Calculated properties

* CoSi [P213], free-standing 1.1 nm thick (100) film, 20 atomic layers, both faces Co/Si-terminated and cut 0.87 Å above the next Co/Si layer, with 5.2 O atoms/nm² adsorbed in an ordered layer on the top face: PBEsol on rescaled r2SCAN geometries highest atom-resolved magnetic moment 0.53 Bohr magnetons, lowest signed atom-resolved magnetic moment (positive along the largest moment) -0.01 Bohr magnetons, signed sum of atomic magnetic moments in the 21-atom cell 0.86 Bohr magnetons
* PF3 on Rh(211), slab area 1.07 × 10⁻¹⁴ cm² per cell: optB88-vdW//rev-vdW-DF2 average binding energy per adsorbate at 6.6 per nm², with negative meaning bound -1.38 eV
* rutile SnO2 [P42/mnm], In migration by the interstitial mechanism, path: the lowest for long-range travel along one line, charge +3: DFT (PBEsol) (remark: not checked against measurements) migration barrier 0.34 eV
* SiH4 on F-precovered Ir(111) (13.6 F/nm²), slab area 1.03 × 10⁻¹⁴ cm² per cell: rev-vdW-DF2 (remark: an adsorbed state may be short-lived; it may split as it lands) adsorbate net charge from Bader charge analysis 0.46 e, ΔΦ (after minus before adsorption) -1.17 eV, highest harmonic vibrational frequency of the adsorbate 2268 cm⁻¹
* the gas-phase dissociative electron attachment e⁻ + HOCO → CO + OH⁻, parent molecule: hydroxyformyl radical: ωB97M-V//ωB97X-D3(BJ) (remark: not checked against measurements) reaction threshold energy from thermochemistry at 0 K -0.69 eV
* Σ17(530)[001] STGB in diamond-cubic Si: r2SCAN meta-GGA (remark: not checked against measurements) interfacial work of separation 2.62 J m⁻²
* GeSi3 [P-4m2], O substitutional on Ge, ordered alloy, at the chemical-potential limit that minimizes the defect formation energy, μ_O = -4.53 eV and μ_Ge = 0 eV referenced to the elements: r2SCAN with HSE06 band edges (remark: not checked against measurements) formation energy at the VBM for charge state 0 3.79 eV, formation energy at the VBM for charge state -1 4.60 eV, energy of defect formation with the Fermi level at the gap centre 3.79 eV
* gaseous TiO, name: titanium monoxide: binary-encounter-Bethe (BEB) theory on Hartree-Fock orbitals with an ωB97M-V threshold (remark: not checked against measurements; Hartree-Fock's electronic state may differ from DFT's) total electron impact ionisation cross-section at 50 eV 5.63 Å², total electron impact ionisation cross-section at 70 eV 5.77 Å², total electron impact ionisation cross-section at 100 eV 5.58 Å², total electron impact ionisation cross-section at 200 eV 4.52 Å², total electron impact ionisation cross-section at 500 eV 2.75 Å², total electron impact ionisation cross-section at 1000 eV 1.69 Å²
* the reaction CHCHCH* → C2H2* + CH* on Al/Ir-terminated IrAl(110): r2SCAN+rVV10//rev-vdW-DF2 (remark: not checked against measurements) reaction energy at infinite separation of the adsorbed species 0.02 eV
* HZO (HfZrO4) [Pc], defect pair of a C substitutional on O and the H interstitial, polar orthorhombic phase, Hf and Zr in alternate (001) planes, charge 0, spin 1/2, on the O site with 2 Hf and 1 Zr at a mean 2.11 Å, about C1 symmetry, nucleus: H with 1 C at 1.10 Å, 1 Zr at 2.43 Å and 2 Hf at 2.48 to 2.54 Å, part of the defect, 1.1 Å from the atom with the most spin: r2SCAN on HSE06 geometries (remark: this charge is never the stable one) isotropic ¹H HFCC a_iso -20.6 MHz, T(¹H) (A∥ = A_iso + 2T) -16.0 MHz, Voronoi atomic spin population ρ 0.055 electrons
* OH-terminated α-cristobalite SiO2(101), 4.9 single SiOH/nm², reaction O-Mo(NtBu)2(NMe2)* + H2O → O-Mo(NtBu)2(OH)* + HNMe2 (co-reactant's ligand exchange; following O-H* + Mo(NtBu)2(NMe2)2 → O-Mo(NtBu)2(NMe2)* + HNMe2; the grafted Mo is bonded to one O of the surface), slab model with a 1.63 nm² lateral cell: RPBE//r2SCAN+rVV10 (remark: not checked against measurements) adsorption energy prior to reaction, negative for binding -0.29 eV, reaction energy with both reactants and products at infinite separation -0.08 eV, overall reaction energy at the best site found, separated reactants to separated products -0.32 eV, E_rxn with the gaseous product still adsorbed, relative to the separated reactants -0.09 eV, energy cost of desorbing the gaseous product from the surface 0.01 eV
* wurtzite AlN with 4.17% B and 4.17% Gd on the cation sublattice, zero stress, one Al44B2Gd2N48 special quasirandom structure (SQS): HSE06 hybrid DFT ε_⊥(0) relative to c at fixed strain 8.45, static relative permittivity ε_r along c at constant strain 9.75
* reaction [Al(H3SiO4)(H2O)5]²⁺ ⇌ [Al(H3SiO4)(OH)(H2O)4]⁺ + H⁺ in aqueous solution, ligand, in any protonation state: silicate: ωB97M-V/C-PCM//B3LYP-D4 with no outer waters and a literature proton hydration energy (remark: the same calculation in ωB97M-V/SMD missed its lab check) negative base-10 logarithm of the acid dissociation constant at 25 °C -4.9
* C15b MgCu4Sn, crystal structure from r2SCAN: LAK + Boltzmann transport with a constant mean free path (remark: not checked against measurements) transverse ordinary magnetoresistance Δρ/ρ_0 (three-axis mean, B × mean free path = 100 T·nm) 1.2 %, transverse ordinary magnetoresistance Δρ/ρ_0 (three-axis mean, B × mean free path = 1000 T·nm) 60 %, orbital Δρ_∥/ρ_0 averaged over three axes at Bℓ = 100 T·nm 0.38 %, orbital Δρ_∥/ρ_0 averaged over three axes at Bℓ = 1000 T·nm 10 %
* zinc on the hafnium site near the interface of a-HfO2 on a-InGaZn4O7, at a depth of 1.0 Å in amorphous HfO2 from interface 1, 5-fold coordinated by O: HISS (remark: one site in one model; the same calculation in HSE06 missed its lab check) effective correlation energy U (negative for negative-U behavior), charge state +1 -0.38 eV, effective correlation energy U (negative for negative-U behavior), charge state 0 0.88 eV, effective correlation energy U (negative for negative-U behavior), charge state -1 -0.59 eV
* gaseous AsOBr2, name: dibromooxoarsenic: ωB97M-V//ωB97X-D3(BJ) (remark: spin-contaminated) Br 4p contribution to the orbital from which the electron is removed in vertical ionisation 48 %, As 4p contribution to the orbital from which the electron is removed in vertical ionisation 20 %, As 4s contribution to the orbital from which the electron is removed in vertical ionisation 16 %, O 2p contribution to the orbital from which the electron is removed in vertical ionisation 14 %, RMS radius of the vertically ionized orbital 2.1 Å
* gas-phase bond fission of ZrO2 yielding ZrO + O: CCSD(T)//ωB97X-D3(BJ) (remark: not checked against measurements; a ground state's spin is unsure) bond dissociation energy (BDE) at 0 K 6.42 eV
* amorphous HfO2 with 6.7 OH per nm², Hf atom (bonded to 4 Br, and to 2 O of the surface) of intact adsorbed HfBr4, coverage 0.84 per nm²: r2SCAN ΔSCF on r2SCAN+rVV10 geometries (remark: its lab check passed, but had no case like this; one small patch, and a learned potential made the glass; its calibration, in a metal, may not carry over; less sure for a transition metal in a compound) Hf 4f7/2 core ionization energy (relative to the vacuum level of the surface with no adsorbate, calibrated using one experimental peak) 21.62 eV
* thermal ALD of Mo on Mo(110) from MoO2Cl2, then O2, then NH3, doses: 10 Pa for 2 s then 100 Pa for 10 s then 100 Pa for 10 s, with 5 s purges: a mean-field microkinetic model on r2SCAN+rVV10//rev-vdW-DF2 (worse than guessing on published processes) (remark: this model missed its lab check; saturation is unsure, as dense layers rebuild the surface; no growth of Mo, with solid MoO2 favoured; that may be false, as this functional puts deposition too far uphill) net growth per cycle of molybdenum at a deposition temperature of 100 °C 0.00 atoms/nm², net growth per cycle of molybdenum at a deposition temperature of 200 °C 0.00 atoms/nm², net growth per cycle of molybdenum at a deposition temperature of 300 °C 0.00 atoms/nm², net growth per cycle of molybdenum at a deposition temperature of 400 °C 0.00 atoms/nm²
* tetragonal P4mm BaTiO3(001) slab between two Ir-terminated IrAl(001) contacts held at the same potential, 16 cation planes thick, ending in TiO2 below and BaO above, CsCl-type IrAl strained to fit the film, abrupt single-domain model, polarized away from the top interface, at the interface that the polarization points toward: r2SCAN+rVV10 (remark: not checked against measurements; the electrode is strained by up to 6.2%) d_int (last cation plane of the film to first plane of the electrode) 1.94 Å, electrode rumpling (first atomic layer) 0.01 Å, electrode Bader charge (half nearest the interface) 0.53 e/nm², average net charge on the film's outermost oxygen atoms from Bader analysis -1.17 e, height of the film's outermost O atom relative to its last cation plane -0.13 Å
* three-N-backed Al dangling-bond trap near Si3N4 on polar-face Al0.25Ga0.75N, cation-polar (0001) Al0.25Ga0.75N/Si3N4 interface #1, site 0.7 Å into Al0.25Ga0.75N: r2SCAN meta-GGA (remark: one site in one model; the same calculation in HSE06 failed its lab check on Si and SiC) trap energy E_T − E_V for the +1/0 transition, with respect to the Al0.25Ga0.75N valence band 2.52 eV
* perovskite LaPdO3, geometry optimized at the r²SCAN level, axis convention c < a < b: DFT (PBEsol) ρλ along the a axis at constant λ 13.8 ×10⁻¹⁶ Ω m², (ρ₀λ)_b, constant mean free path 47.6 ×10⁻¹⁶ Ω m², c-axis ρ₀λ figure of merit in the constant-mean-free-path approximation 15.3 ×10⁻¹⁶ Ω m², product of bulk resistivity and electron mean free path ρ_0λ (constant λ, conductivity averaged over directions) 18.9 ×10⁻¹⁶ Ω m²
* gaseous BH3(PH3), name: trihydrido(phosphine)boron: binary-encounter-Bethe (BEB) theory on Hartree-Fock orbitals with an ωB97M-V threshold (remark: not checked against measurements) total electron impact ionisation cross-section at 12 eV 0.331 Å², total electron impact ionisation cross-section at 15 eV 1.52 Å², total electron impact ionisation cross-section at 20 eV 3.51 Å², total electron impact ionisation cross-section at 30 eV 6.23 Å², total electron impact ionisation cross-section at 50 eV 8.04 Å², total electron impact ionisation cross-section at 70 eV 8.16 Å²
* fcc Cu(100) with 7.8 Al atoms per nm², deposited at random and annealed, mean of 2 samples, 102 Å² surface cell: r2SCAN meta-GGA (remark: the added atoms have clustered) avg. Cu-Al bond length, deposit–substrate 2.55 Å